{"formula": "Y2O2BrI", "sg": "P4mm", "xc": "LDA (VWN)", "electron effective mass [electron masses]": 0.48}
{"formula": "VCaO₃", "case": "thin (100)-oriented layer, thickness ≈ 8 Å, S substituted for the outermost O", "xc": "HSE12s", "magnetic moment [μB per atom]": 0.20}
{"formula": "TlSe-type TlInTe2", "sg": "I4/mcm", "case": "(101) surface, 10.8 Å film", "xc": "rSCAN", "calculated band gap [eV]": 0.78, "measured": "bulk TlInTe2 (I4/mcm): band gap 0.86 eV (indirect)"}
{"formula": "cadmoselite (cadmium selenide)", "case": "Ca_Cd, 1/18 substitution", "xc": "HSE06", "remark": "doubtful: it includes the strain energy of another functional's geometry", "substitution energy [eV]": -2.25}
{"formula": "δ-SnAu", "sg": "P6₃/mmc, no. 194", "case": "Ga_Au, 6.25% Ga doping", "xc": "PBEsol", "density of states within about 0.4 eV of the Fermi level [states/eV per atom]": 0.365}
{"formula": "Zn₂CdBeS₄", "sg": "Cm, no. 8", "xc": "MS1", "remark": "doubtful: it includes the strain energy of another functional's geometry", "formation energy [eV per atom]": -0.78}
{"formula": "CoFe₂Mn₂(112̄0) surface", "sg": "R3m, no. 160", "case": "4.8 Å thick film", "xc": "HISS", "magnetic moment [μB per atom]": 2.60}
{"formula": "Al₆N₄AsP", "sg": "Cm, no. 8", "xc": "r²SCAN", "electron effective mass [electron masses]": 0.37}
{"formula": "Zr₃N", "sg": "R3̄c, no. 167", "case": "V_N⁰, simulation box of 32 atoms", "xc": "r2SCAN+rVV10", "density of states within about 0.4 eV of the Fermi level [states/eV per atom]": 0.748}
{"formula": "PoI₄ (polonium tetraiodide)", "sg": "P1̄, no. 2", "case": "Se_I (2-fold site), 1/24 substitution", "xc": "r2SCAN+D4", "remark": "doubtful: it includes the strain energy of another functional's geometry", "substitution energy [eV]": 1.60}
{"formula": "PdHf₂Si₂(100) surface", "sg": "Immm, no. 71", "case": "3.8 Å thick film", "xc": "r2SCAN+SOC", "density of states within about 0.2 eV of the Fermi level [states/eV per atom]": 0.909}
{"formula": "In₄Ag₂PdLa", "sg": "R3̄m, no. 166", "case": "V_Pd⁰, 32 atoms per supercell, pure elements as reference", "xc": "MACE-MPA-0 (machine-learned potential)", "formation energy [eV]": 1.03}
{"formula": "V2NAs", "sg": "P63/mmc", "xc": "PBEsol", "lowest optical phonon at the zone centre (negative if imaginary) [cm⁻¹]": 111.4}
{"formula": "AgBaSF(100) surface", "sg": "P4/nmm, no. 129", "case": "16.8 Å thick film", "xc": "BEEF-vdW", "ionization energy [eV]": 4.27}
{"formula": "CuAsSe", "sg": "Pnma, no. 62", "case": "Si_As, 1/8 substitution", "xc": "optPBE-vdW", "substitution energy [eV]": -0.11}
{"formula": "PdHfSi", "sg": "P6̄2m, no. 189", "xc": "PET-OMat-S (machine-learned potential)", "bulk modulus [GPa]": 160}
{"formula": "VCuMgO₄", "sg": "Cmcm, no. 63", "case": "Cl_O (4-fold site), 1/16 substitution", "xc": "optB88-vdW", "net spin moment of the cell [μB]": 0.997, "largest spin moment on one atom [μB]": 0.828}
{"formula": "Nb2CrFe3", "sg": "R-3m", "xc": "SCAN+rVV10", "calculated band gap [eV]": 0.00}
{"formula": "Ga₃Ag₃Ca", "sg": "P2₁/m, no. 11", "xc": "PBEsol", "remark": "without LO-TO splitting", "highest zone-center phonon [cm⁻¹]": 213}
{"formula": "Zn₂Co₃Nb₂", "sg": "R3̄m, no. 166", "xc": "BLYP", "density of states within about 0.2 eV of the Fermi level [states/eV per atom]": 0.487, "spin polarisation near the Fermi level [%]": 16.70, "largest spin moment on one atom [μB]": 0.865}
{"formula": "Ga₂AuPd₂(100) surface", "sg": "P4/mbm, no. 127", "case": "10.7 Å thick film", "xc": "r²SCAN", "surface energy [J/m²]": 1.30}
{"formula": "ZnCuLa₂Si₂", "sg": "P6̄m2, no. 187", "case": "V_Si⁰ (next to 3 Zn), 24 atoms per supercell, pure elements as reference", "xc": "TM", "remark": "doubtful: it includes the strain energy of another functional's geometry", "formation energy [eV]": 2.67}
{"formula": "InMnMoC", "sg": "P3̄m1, no. 164", "case": "Fe_Mn, 1/8 substitution", "xc": "PBEsol+DMFT", "largest lasting moment of a d shell in the paramagnet [μB]": 2.095, "largest instantaneous moment of a d shell [μB]": 2.695}
{"formula": "ZnCuLa₄", "sg": "P4/mmm, no. 123", "case": "Cd_Cu, 1/4 substitution", "xc": "optB88-vdW", "remark": "doubtful: it includes the strain energy of another functional's geometry", "substitution energy [eV]": -0.46}